DFT results

crystal & symmetry & system & functional & result \\
\hline
Be$_2$ScSbO$_6$ & No. 148 & - & HSE06 hybrid DFT & calculated direct gap E$_g$^dir 5.91 eV \\
wurtzite aluminum monophosphide & No. 186 & - & r2SCAN meta-GGA & inverse absorption coefficient α⁻¹ at 30.4 nm from time-dependent density functional theory 291.7 nm; inverse absorption coefficient α⁻¹ at 58.4 nm from time-dependent density functional theory 61.5 nm; TDDFT reflectance at 30.4 nm 0.16 %; TDDFT reflectance at 58.4 nm 5.2 % \\
Cs$_2$HgSiTe$_4$ & No. 70 & - & r2SCAN+rVV10 & V/N 40.3 Å^3/atom \\
L12 MnPt$_3$ & - & - & r2SCAN meta-GGA & formation energy from the elements -0.52 eV/atom \\
chalcopyrite magnesium silicon arsenide & - & - & r2SCAN+rVV10 & net spin moment 0.00 μB per atom \\
Mg$_2$Si$_5$As$_8$ & No. 81 & - & r2SCAN meta-GGA & G-modulus 27 GPa; Young's modulus 70 GPa \\
Ba$_3$ScSbTeS$_3$ & No. 147 & - & r2SCAN+rVV10 & compression modulus 35 GPa \\
ThMgAsN & P4/nmm & - & HSEsol & formation energy from the elements -1.45 eV/atom \\
SrMnTh2N5 & I4/mcm & - & r2SCAN meta-GGA & crystal density 8.54 g/cm3; decomposition energy ΔE$_d$ (compound minus competing phases) 41 meV atom⁻¹; crystal binding energy relative to isolated atoms 5.87 eV/atom \\
SrSiTeO$_6$ & No. 149 & - & r2SCAN meta-GGA & formation energy from the elements -2.32 eV/atom \\
CoBe2 & P-62m & (11-20) surface & r2SCAN meta-GGA & specific surface energy 2.17 J m-2 \\
PtGaIrSiS$_2$ & No. 4 & (001) surface & r2SCAN meta-GGA & specific surface energy 1.03 J m-2 \\